Calculated properties

Compound; Symmetry; Case; Functional; Result
Ni2AgSn; Fm-3m; (110) surface, 6.5 Å film; DFT-PBEsol; density of states within about 0.2 eV of the Fermi energy 0.742 states/eV per atom
GaAlP2; -; (11-20) film, about 8 Å thick ({110} on the underlying cubic axes), with N for the outermost P; DFT-PBEsol; CBM depth below vacuum 4.79 eV
In3AlHg2Te8; No. 5; -; DFT-PBEsol; "harmonic average of the effective mass of holes over crystal directions 0.148 m_0; enthalpy of mixing ΔH_mix from the I-4 end members HgAl2Te4 and HgIn2Te4 2.346 meV atom⁻¹"
orpiment (As2S3); -; 2D sheet, 1 layer thick; rev-vdW-DF2; CBM depth below vacuum 3.99 eV
hexagonal WSi2(0001); No. 180; film thickness 11.1 Å; DFT-PBE; "mean nearest-neighbour distance 2.506 Å; height difference between the highest and lowest nuclei in the film 8.996 Å; separation of the closest pair of atoms 2.441 Å"
HfZrNbN3; P3m1; (11-20) surface, 6.3 Å film; DFT-PBEsol; surface energy γ 2.79 J m⁻²
Mg4Se3S; No. 221; Sb_S, substituted fraction x = 1/4; MACE-MPA-0 (machine-learned potential); substitutional energy 2.94 eV
WSiC2; No. 156; neutral Vac_C (next to 1 Si and 3 W), relative to the pure elements, supercell of 36 atoms; PET-OMAD-S (machine-learned potential); formation energy 0.01 eV